Computed values

| Crystal | Symmetry | System | Method | Remark | Result |
|---|---|---|---|---|---|
| Fe2Se3O9 | P63/m | -1.5% uniaxial strain along [0001] | LDA+U | not the ground state | magnetization M 0.71 μ_B/atom |
| Cs₂BaZrS₄ | P3̄m1 | at 0.5 GPa | PBE | - | volume strain εV -1.969 % |
| PdIn | Pm3̄m | - | PET-OMAD-S (machine-learned potential) | - | volume 17.1 Å³ per atom |
| CaYCr2O6 | Pmn21 | - | PBE+U | - | cell parameter a 7.597 Å; length of lattice vector b 5.530 Å; lattice parameter c 5.307 Å |
| Ba2SrHf3O9 | Cmmm | - | MACE-MPA-0 (machine-learned potential) | - | volume 14.6 Å³ per atom |
| CaPd2P2 | I4/mmm | - | PBEsol | - | volume 16.3 Å³ per atom |
| Mn2CoCuSb2 | P-4m2 | - | MACE-MPA-0 (machine-learned potential) | - | enthalpy of formation -0.07 eV atom⁻¹ |
| GeSi₂N₄ | Cc | -0.8% uniaxial strain along [010] | PBE | - | strain-induced change in total energy 0.742 meV/atom; uniaxial stress (tension positive) -2.744 GPa |
| ScGaNb₂O₈ | C222 | - | PBEsol | - | enthalpy of formation -2.77 eV atom⁻¹ |
| Cd₃SSe₂ | P3m1 | - | PBE | - | enthalpy of formation -0.62 eV atom⁻¹ |
| NaNdS2 | R-3m | +0.5% biaxial strain in the (0001) plane | PBE | - | volume 24.6 Å³ per atom |
| ZrAgGe | I4/mmm | +1% uniaxial strain along [110] | PET-MAD-S 1.6 (machine-learned potential) | - | volume 18.5 Å³ per atom |